DFT results

Q: What does r²SCAN give for boron trapped by the aluminum vacancy in AlOs (space group Pm$\bar{3}$m) (remark: not checked against measurements; the lone vacancy reconstructs, with one Os atom moved from its own site to a site of Al)?
A: The log₁₀(N$_{vac}$/N$_{host}$) for a trapped B fraction of 0.5 at T = 100 °C is -28.3, the log₁₀(N$_{vac}$/N$_{host}$) for a trapped B fraction of 0.5 at T = 400 °C is -15.8 and the log₁₀(N$_{vac}$/N$_{host}$) for a trapped B fraction of 0.5 at T = 800 °C is -10.1.

Q: What does r²SCAN give for B trapped at a vacancy of Ni in NiSi (space group Pnma) (remark: not checked against measurements)?
A: The log₁₀(N$_{vac}$/N$_{host}$) for a trapped B fraction of 0.5 at T = 100 °C is -16.2, the log₁₀(N$_{vac}$/N$_{host}$) for a trapped B fraction of 0.5 at T = 400 °C is -9.0 and the log₁₀(N$_{vac}$/N$_{host}$) for a trapped B fraction of 0.5 at T = 800 °C is -5.7.